When CH3N(C)CH2CHCH2 adsorbed on Ni(111) is calculated with rev-vdW-DF2, the d_min(C–Ni), adsorbate C to surface Ni is 1.85 angstrom, the longest C-N bond length in the adsorbate is 1.48 angstrom and the r_max(C–C), adsorbate-internal bonds is 1.51 angstrom.
When the reaction CH3* + H* → CH4(g) (recombinative desorption) at two bonded surface atoms (Ge-CH3 and Ge-H) on Si(110) surface with all other surface sites capped by H (surface cell area 1.25 nm²) is calculated with RPBE//r2SCAN+rVV10 (remark: not checked against measurements), the reaction energy with products at infinite separation is 0.35 eV, the reaction energy to the adsorbed products, before desorption is 0.47 eV and the E_des of the gaseous product is -0.13 eV.
When the Ge(SiH3)2(OH)-SiH3 + HO2⁻ reaction in aqueous solution (Ge–Si bond oxidation, SiGe cluster model) (with 3 extra water molecules treated explicitly, 1 mol L⁻¹ etchant, oxidation via a multistep mechanism) is calculated with ωB97M-V/SMD//B3LYP-D4 (remark: this method missed its lab check), the Gibbs free energy of the reactant complex relative to the separated reactants at 25 °C is 11.1 kJ mol⁻¹, the ΔG of TS1 for Si-O bond formation at 25 °C with respect to the separate reactants is 26.6 kJ mol⁻¹, the Gibbs energy at 25 °C of intermediate 1 (bond not yet cleaved) with respect to the infinitely separated reactants is 5.0 kJ mol⁻¹, the Gibbs free energy of TS2 (Ge–Si bond cleavage) relative to the separated reactants at 25 °C is 19.4 kJ mol⁻¹, the G_rel of Int2 (bond cleaved without replacement, T = 25 °C, isolated reactants as zero) is -10.0 kJ mol⁻¹ and the Gibbs energy of the third transition state relative to the separated reactants (Ge-O forms and O-O breaks, 25 °C) is 30.5 kJ/mol.
We ran PBEsol on V_Si in Ir1 Si1 (space group Pnma) (remark: the same calculation in r2SCAN missed its lab check on diffusion in compounds; the perfect crystal would probably distort at 0 K; a lower path may exist; the crystal distorts easily, so it may depend on the cell; may not be converged with the cell's size) and found that its Ea for diffusion ∥ a, including the formation energy, stoichiometric material at 300 °C is 3.65 eV and its Q∥c (formation plus migration), stoichiometric crystal at 300 °C is 3.65 eV.
We ran LC-ωPBE-D3(BJ)/SMD//B3LYP-D4 on the aqueous cleavage of the Si-O bond of Si(OH)2(O⁻)-OSiH3 (a cluster model of SiO2 in an alkali) by H3PO4 (3 additional explicit H₂O, etchant at 1 mol L⁻¹, alternative pathway (associative) rather than the lowest found) (remark: this method missed its lab check) and found that its activation free energy at 25 °C (largest rise from the reactants or any earlier minimum) is 65.8 kJ mol⁻¹.
When the reaction RhCp(CO)2(g) + 12 H2O(g) → Rh(s) + 7 CO2(g) + 29/2 H2(g) is calculated with RPBE//rev-vdW-DF2 (remark: this method missed its lab check, putting depositions too far uphill), the ΔE_elec of reaction is 3.54 eV, the Gibbs free energy of reaction at 200 °C and 1 bar partial pressure of each gas is -2.98 eV, the Gibbs free energy of reaction at 300 °C and 1 bar partial pressure of each gas is -3.82 eV and the Gibbs free energy of reaction at 400 °C and 1 bar partial pressure of each gas is -4.70 eV.
When solid Mo2Cl10 (molecular crystal, space group P-1, 1 formula unit per primitive cell) is calculated with rev-vdW-DF2 (remark: the crystal has an imaginary mode; the crystal's electronic state is unsure), the average Mo–Cl bond length is 2.353 angstrom, the shortest intermolecular Cl···Cl distance is 3.42 angstrom and the shortest intermolecular Mo···Cl distance is 4.23 angstrom.
When the reaction tmeda* → CH3N(CH2)CH2CH2N(CH3)CH3* + H* on Si-terminated CoSi2(111) (tmeda: tetramethylethylenediamine) is calculated with r2SCAN+rVV10//rev-vdW-DF2 (remark: the same calculation in rev-vdW-DF2 missed its lab check), the activation energy from the adsorbed reactant is 1.03 eV and the transition-state energy referenced to the vapor-phase reactant is -0.84 eV.
When the aqueous [Pb(CH2N5)(H2O)4]⁺ ion (roughly square pyramidal, singlet, ligand bound by 1 ring N; ligand, in any protonation state: 5-aminotetrazolate) is calculated with ωB97M-V/SMD//B3LYP-D4 with no outer waters, the Pb charge in Knizia's intrinsic atomic orbital scheme is 1.30 e, the intrinsic atomic orbital charge on the 5-aminotetrazolate ligand is -0.63 e, the IAO group charge averaged over the water ligands is 0.08 e and the intrinsic atomic orbital (IAO) charge of the most positive hydrogen is 0.426 e.
We ran PBEsol on S at the Σ5 (210)[001] symmetric tilt grain boundary in fcc Ir (one solute atom per 0.83 nm²) (remark: the same calculation in r2SCAN missed its lab check) and found that its ΔE_seg for the most stable segregation site, bulk Ir substitutional reference (negative = attractive) is -1.91 eV.
When the gas-phase reaction SnH3(SiH3) → SnH3 + SiH3 is calculated with a collision-limit estimate on r2SCAN-D4//PBE0-D3(BJ) (remark: not checked against measurements), the common logarithm of an upper bound on the high-pressure-limit rate constant in s⁻¹ at 200 °C is -10.8, the common logarithm of an upper bound on the high-pressure-limit rate constant in s⁻¹ at 300 °C is -5.8 and the common logarithm of an upper bound on the high-pressure-limit rate constant in s⁻¹ at 400 °C is -2.4.
We ran HSE06 on r2SCAN geometries on an O atom (neighbours In at 2.05 Å (which has 3 O), In at 2.08 Å (5 O), In at 2.22 Å (6 O); 3.63 Å from the defect) at an O vacancy (charge +1; the missing O was bonded to 2 In and 2 Zn; nearest metals In at 2.0 Å, Zn at 2.1 Å, In at 2.2 Å, Zn at 2.6 Å and Ga at 3.6 Å) in amorphous In-Ga-Zn-O (In:Ga:Zn = 5:1:6) (remark: a learned potential made the glass; this form is never the stable one in HSE06) and found that its l = 0 component of the spin population in the atom's PAW augmentation sphere is 0.004 electrons and its p-electron spin moment of the atom within its PAW sphere is 0.063 electrons.